First-principles data

- ZrTaFe2 in P4/mmm: LDA (VWN) density of electronic states g(E) within roughly 0.2 eV on either side of the Fermi level 0.796 states/eV per atom, mean Fermi velocity ⟨v$_{F}$⟩ 2.965 10⁵ m/s, maximum site-projected spin moment 0.686 μB
- PtNi$_{4}$ in I4/m: PBEsol+SOC density of electronic states g(E) within roughly 0.2 eV on either side of the Fermi level 1.578 states/eV per atom, maximum site-projected spin moment 0.626 μB, maximum on-site orbital magnetic moment (absolute value) 0.106 μB
- MgTiZn in P4/nmm: DFT-LDA density of electronic states g(E) within roughly 0.2 eV on either side of the Fermi level 0.702 states/eV per atom
- PdPtCl$_{6}$ in R-3: GGA-PBEsol density of electronic states g(E) within roughly 0.2 eV on either side of the Fermi level 0.858 states/eV per atom, G$_{H}$ 7.73 GPa, Young's modulus E in the Hill approximation 21.77 GPa, elastic stiffness c11 49.34 GPa, elastic stiffness c12 24.63 GPa, elastic stiffness c13 34.35 GPa